GFN1-xTB (tight binding) gives MoSeS (P-3m1) ((0001) biaxial strain, ε = +2.4%) (remark: doubtful: it relaxed to a cell whose proportions differ from the given one's by over 8%) a computed smallest direct gap of 1.033 eV.